Task: estimate the r²SCAN result for Sc3N2 (R-3m).
Answer: shear modulus 59 GPa and Young's modulus 152 GPa

Task: estimate the r²SCAN result for InGeSe3 (P-31m).
Answer: electronic permittivity by r2SCAN 7.65

Q: What does r²SCAN give for Ag3ZrTe4 (silver zirconium telluride) (P-43m)?
A: The net magnetic moment is 0.00 μB per atom.

Q: What does r2SCAN+rVV10 give for the (1 1 0) face of Ga2BiAs (gallium bismuth arsenide) (P-4m2)?
A: The surface energy is 0.67 J/m².

Task: estimate the r2SCAN's bands fitted to HSE06's (with spin-orbit coupling) result for Sr2SbBr (R-3m).
Answer: band gap of the bands used, in HSE06 with spin-orbit coupling 1.42 eV

Q: What does r²SCAN give for the Ca5Ge3O11 (0 1 0) surface (P-1)?
A: The surface energy is 0.83 J/m².

Q: What does r2SCAN+rVV10, with independent particles give for the Na-Pb-Bi compound Na4PbBi3 (Pmma)?
A: The film's extinction coefficient k at 193 nm is 1.94 and the film's refractive index n at 193 nm is 0.88.

Q: What does r2SCAN+U give for LiCr2Mo3O12 (lithium chromium molybdenum oxide) (P-1)?
A: The bulk modulus is 76 GPa.

Task: estimate the HSE06 with spin-orbit coupling result for wurtzite-derived Mg2SbN3 (Cmc21).
Answer: density-of-states mass of the n side's electrons 0.26 mₑ and computed excess of its least direct gap over that gap 0.00 eV

Q: What does r2SCAN+U give for CuHgMn2O6 (copper mercury manganese oxide) (C2/m)?
A: The shear modulus is 34 GPa and the Young's modulus is 83 GPa.

Q: What does r²SCAN give for YPdAl4Ge2 (yttrium palladium aluminum germanide) (R-3m)?
A: The computed band gap is 0.00 eV.

Q: What does AMSET (on r2SCAN's bands) give for Sr2HfO4 (strontium hafnium oxide) (P4_2/ncm)?
A: The mobility of electrons in the photodiode is 41.1 cm²/(V s) and the mobility of holes in the photodiode is 2.1 cm²/(V s).

Q: What does r2SCAN, Reuss's bound at 300 K give for Li2Cs2GeO4 (P-1)?
A: The Reuss bulk modulus at 300 K by r2SCAN is 31.5 GPa.

Q: What does r2SCAN+rVV10 give for the Sr-Cu-Bi compound SrCuBi (P6_3/mmc)?
A: The formation energy is -0.64 eV per atom.

Q: What does HSE06 give for Au2GeO3 (Cmc21)?
A: The computed least direct gap is 0.61 eV and the computed band gap with spin-orbit coupling is 0.57 eV.

Task: estimate the DD-RSH-CAM with spin-orbit coupling result for 4H-ZnS (P63mc).
Answer: computed excess of the least direct gap over the band gap by DD-RSH-CAM 0.00 eV